compound; symmetry; system; functional; remark; result
IrIn2; C2/m; +4.5% biaxial strain in the (001) plane; MACE-MPA-0 (machine-learned potential); -; lowest zone-centre optic mode frequency (negative when imaginary) 66.63 cm-1
hexagonal SrCu2Ga3 intermetallic; P6/mmm; cell parameters taken from SrPd2Ga3; HSEsol; -; near-Fermi-level density of states (DOS, window half-width ≈ 0.2 eV) 0.287 states/eV per atom
cubic cesium potassium iridium oxide (Cs2KIrO6); Fm-3m; -; PBEsol0; -; computed E_g 2.2 eV
monoclinic Fe2NiPd intermetallic; C2/m; -; PBEsol+SOC; -; computed E_g 0.0 eV
tetragonal Ru3Pt2Ni intermetallic; P4/mmm; (100) in-plane biaxial strain of +0.75%; HSE; -; lowest zone-centre optic mode frequency (negative when imaginary) 89.19 cm-1
trigonal barium strontium tantalum sulfide (Ba3SrTa2S9); P-3m1; -; MACE-MPA-0 (machine-learned potential); without LO-TO splitting; top zone-centre optical mode 432 cm-1
orthorhombic Pd3Zn2Al intermetallic; Cmmm; cell parameters taken from Cu3Zn2Al; GGA-PBEsol; -; near-Fermi-level density of states (DOS, window half-width ≈ 0.2 eV) 0.370 states/eV per atom
hexagonal strontium gold phosphide (SrAuP); P-6m2; -; PET-MAD-S 1.6 (machine-learned potential); -; "Hill-averaged shear modulus G_H 41.05 GPa; Hill Young's modulus E_H 101.6 GPa; single-crystal elastic constant C11 145.9 GPa; single-crystal elastic constant C12 44.98 GPa; single-crystal elastic constant C13 32.52 GPa; single-crystal elastic constant C33 88.28 GPa"